Calculated properties

Al$_4$GaP$_2$As$_3$ (I$\bar{4}$m2, No. 119), (100) surface, t$_{film}$ = 7.9 Å by DFT-LDA → VBM depth below vacuum 5.59 eV
Ti$_3$AsSe$_3$ (P6$_3$/m, No. 176), (0001) surface, t$_{film}$ = 3.5 Å by r²SCAN → VBM depth below vacuum 5.17 eV
RbICl (P-1), (100) surface, 9.1 Å film by GGA-PBEsol → VBM depth below vacuum 5.33 eV
HfGeO4 (Cmmm), (010) surface, 6.6 Å film by GGA-PBEsol → VBM depth below vacuum 7.54 eV
KNa2P, (110) film, about 8 Å thick (on the ordered crystal's own axes) by DFT-LDA → VBM depth below vacuum 2.68 eV
BiHfSr$_2$O$_6$ (P2$_1$/c, No. 14), (010) surface, t$_{film}$ = 11.9 Å by r²SCAN → VBM depth below vacuum 5.43 eV
ordered Ga$_{0.75}$Al$_{0.25}$As (P3m1, No. 156), (11$\bar{2}$0) surface, t$_{film}$ = 4.0 Å by PBE0@PBE → VBM depth below vacuum 6.36 eV
HgCaO$_2$ (P6$_3$/mmc, No. 194), (11$\bar{2}$0) surface, t$_{film}$ = 8.9 Å by HISS → VBM depth below vacuum 6.06 eV
PdBa$_2$PH (P2$_1$/m, No. 11), (100) surface, t$_{film}$ = 13.0 Å by AM05 → VBM depth below vacuum 0.70 eV
CoTeMoO6, neutral O vacancy (1-fold site) in a sheet, 36-atom cell by HISS (remark: not the ground state; doubtful) → VBM depth below vacuum 6.65 eV
GaIn$_2$P$_2$Sb (I$\bar{4}$m2, No. 119), (100) surface, t$_{film}$ = 4.2 Å by r²SCAN → VBM depth below vacuum 4.70 eV
GaIn$_4$NAs$_4$ (I$\bar{4}$, No. 82), (100) surface, t$_{film}$ = 13.6 Å by HSE03 → VBM depth below vacuum 5.21 eV
SnTa$_2$O$_6$ (C2/m, No. 12), (010) surface, t$_{film}$ = 7.7 Å by HISS → VBM depth below vacuum 6.53 eV
Bi$_2$SO$_6$ (C2/c, No. 15), (001) surface, t$_{film}$ = 15.6 Å by GGA-PBEsol → VBM depth below vacuum 5.74 eV
ZnBa$_2$NAs (P2$_1$/m, No. 11), (010) surface, t$_{film}$ = 8.3 Å by HSE → VBM depth below vacuum 3.20 eV
VTiO$_4$ (P2$_1$/m, No. 11), (010) surface, t$_{film}$ = 11.0 Å by HSE → VBM depth below vacuum 6.45 eV